{"compound": "Ge3Sb2Se3Te3", "space_group": "C2/m", "method": "PBE", "density of states N(E) averaged over approximately EF ± 0.4 eV [states/eV per atom]": 0.251}